Computed values

baddeleyite (zirconia), nitrogen–calcium defect pair (N(O)–Ca(Zr)), charge +3, on the O site with 3 Zr at 2.05 to 2.16 Å, atom: Ca with 6 O at 2.15 to 2.35 Å, part of the defect; PBEsol ΔSCF on r2SCAN geometries (remark: such values missed their lab check, which had only other elements); Ca 2p core-level shift with respect to Ca_Zr in the -2 charge state: 1.28 eV
alpha-alumina, calcium–carbon defect pair (Ca(Al)–C(O)), charge +1, atom: Ca with 5 O at 2.11 to 2.54 Å and 1 C at 2.46 Å, part of the defect; PBEsol ΔSCF on r2SCAN geometries (remark: such values missed their lab check, which had only other elements); Ca 2p core-level shift with respect to Ca_Al in the -1 charge state: 1.65 eV
cubic calcium fluoride, fluorine–lanthanum defect pair (F(i)–La(Ca)), charge 0, atom: Ca with 9 F at 2.34 to 2.67 Å, 2.7 Å from the defect; PBEsol ΔSCF on r2SCAN geometries (remark: such values missed their lab check, which had only other elements); change in calcium 2p binding energy from its perfect-crystal value: 0.13 eV
C-type yttrium oxide, hafnium–calcium defect pair (Hf(Y)–Ca(Y)), charge 0, on the Y site with 6 O at 2.25 to 2.33 Å and the Y site with 6 O at 2.28 Å, atom: Ca with 6 O at 2.35 to 2.46 Å, part of the defect; r2SCAN ΔSCF (remark: such values missed their lab check, which had only other elements); Ca 2p core-level shift with respect to Ca_Y in the -1 charge state: 0.37 eV; initial-state term of ΔEB(Ca 2p) (reference: Ca on the Y site, defect charge -1): 0.37 eV; final-state screening term in ΔEB(Ca 2p) relative to Ca_Y(q = -1): 0.00 eV